DFT-r2SCAN predicts that monoclinic Hf(Se2O5)(SeO4) (Cc) has a B/G of 2.28, a longitudinal sound velocity vL of 4.16 km/s, a sound velocity vT (shear mode) of 2.19 km/s, an average sound velocity of 2.45 km/s, a Debye temperature θD of 290 K and a glass limit of κ_lat of 0.75 W/mK.